Nb2VRu6Zn3 in Immm | LDA (VWN) | computed Eg 0.0 eV
LaInOSe₂ in P4/nmm, (100) surface, 8.2 Å thick film | HSE06 hybrid DFT | VBM depth below vacuum 5.2 eV
yttrium gallium telluride (Y₆GaTe₅) in C2/m | r2SCAN meta-GGA | DOS near EF (about ±0.4 eV) 0.426 states/eV per atom
Mn₂CuAs₂O₈ in P1̄, (001) surface, 6.2 Å thick film | r2SCAN+rVV10 | largest on-site spin moment 4.218 μ_B
strontium palladium antimonide (SrPdSb) in I4₁md, (100) surface, 4.5 Å thick film | TASK | E_vac − EF 2.6 eV
scandium indium bismuth oxide (Sc₄InBiO) in P2₁/m, neutral oxygen vacancy, 28-atom cell, μi = μi(pure element) | DFT (PBEsol) (remark: doubtful: it relaxed to a cell whose proportions differ from the given one's by over 8%) | formation energy 6.1 eV
half-Heusler MgCuSb | DFT-LDA | DOS near EF (about ±0.4 eV) 0.152 states/eV per atom
thallium copper titanium selenide (TlCuTiSe₃) in P2₁/m | DFT (PBEsol) | formation enthalpy -0.7 eV per atom
zirconium tin selenide (ZrSn₂Se₆) in P3̄1c | HSE06 hybrid DFT (remark: doubtful: it includes the strain energy of another functional's geometry) | formation enthalpy -0.7 eV per atom
LaTa2Fe3 in P4/mmm | BEEF-vdW (remark: doubtful: it includes the strain energy of another functional's geometry) | formation enthalpy 0.0 eV per atom
strontium lanthanum copper antimonide (SrLaCu₂Sb₂) in P3̄m1, (112̄0) surface, 6.6 Å thick film | r2SCAN meta-GGA | DOS near EF (about ±0.2 eV) 0.453 states/eV per atom
LaAu₅ intermetallic in P6/mmm, gold-site zinc (6-fold site), x_Zn = 10% | HISS | DOS near EF (about ±0.4 eV) 0.451 states/eV per atom
barium tin sulfide (Ba₄SnS₅) in I4/m | TASK | strong optical absorption onset E_onset at 10 μm⁻¹ 2.344 eV | n at 589 nm 2.548 | n at 193 nm 1.651 | absorption index k at 193 nm 0.672
TiMoAl₆ intermetallic in P4/mmm, neutral nitrogen interstitial, 32 atoms per supercell | r2SCAN-L | DOS near EF (about ±0.4 eV) 0.331 states/eV per atom
Ti₃Rh₂Pt₂ intermetallic in C2/m | DFT (PBEsol) | incompressibility 217 GPa
BaCuSbSe3 in P-1, Sn substituting for Sb, 1 in 6 | PET-OMAD-S (machine-learned potential) | substitution energy -0.4 eV